r2SCAN predicts that Sc2Ti11Mo8Pt3B24 in Pmmm has an average volume per atom of 10.4 Å³/atom. r2SCAN+rVV10 predicts that Sc3SbTe3 in Pm-3m has an average volume per atom of 28.0 Å³/atom. r2SCAN gives Ce2Y2UO10 in R-3m an average volume per atom of 13.0 Å³/atom. r2SCAN predicts that Co15Ni2Sn in P4/nmm has an average volume per atom of 11.3 Å³/atom.